In2SeSH2 [P1] (1 + 1 superlattice) was studied in PET-OMAD-S+D3(BJ) (machine-learned potential) (remark: doubtful: it relaxed to a cell whose proportions differ from the given one's by over 8%), where its cell volume per atom equals 20.9 A^3/atom.
Within PBE0, SrCu2O2 [I41/amd, #141] is found to have a calculated Eg of 4.01 eV. When it is measured, the band gap is 3.3 eV (298 K).
Within DFT-PBEsol, MgMnSe2 [P4/nmm] (2 + 2 superlattice) (remark: not the ground state) is found to have a cell volume per atom of 19.6 A^3/atom.
Within DFT-PBEsol, SrCaMo2O8 [P-1, #2] (2 + 2 superlattice) is found to have a heat of formation of -2.59 eV/atom.